At the TASK on r2SCAN geometries level, titanium-doped 3C-SiC (F-43m) with [Ti_Si] = 7.6×10²⁰ cm⁻³ (1.56% of that sublattice) (neutral dopants arranged periodically, fixed undoped r2SCAN cell, without spin-orbit interaction) (remark: not checked against measurements) shows a number of free charge carriers in the host bands per impurity atom of 0.00.
According to TASK on r2SCAN geometries, O-doped AlP (F-43m, 7.6×10²⁰ cm⁻³, 3.12% of P sites substituted) (non-SOC calculation, ordered array of charge-neutral dopants, undoped r2SCAN cell parameters, dopant point group 3m) (remark: not checked against measurements; one dopant per cell can't show mixed charge states) has a number of free charge carriers in the host bands per impurity atom of 0.00.
At the LAK on r2SCAN geometries level, Ga-site-doped GaN (P63mc, [Y]/([Y]+[Ga]) = 2.78%, N_Y = 1.2×10²¹ cm⁻³) (neutral dopants arranged periodically, fixed undoped r2SCAN cell, without spin-orbit interaction) (remark: not checked against measurements) shows a number of free charge carriers in the host bands per impurity atom of 0.00.
According to LAK on r2SCAN geometries, Ge-doped MgZnO2 (Pmc2₁), 6.25% Ge_Mg, 1.3×10²¹ cm⁻³ (periodically doped ordered alloy, neutral impurities, r2SCAN cell parameters from before doping, excluding SOC) (remark: not checked against measurements; one dopant per cell can't show mixed charge states) has a number of free charge carriers in the host bands per impurity atom of 0.00.
According to r²SCAN, P42/mnm SnO2 with [Se_O] = 1.7×10²¹ cm⁻³ (3.12% of O sites) (neutral dopant superlattice, lattice fixed at the undoped r2SCAN value, Cs site, without SOC) (remark: not checked against measurements; another form is close in energy, and other methods may prefer it) has a number of free charge carriers in the host bands per impurity atom of 0.00.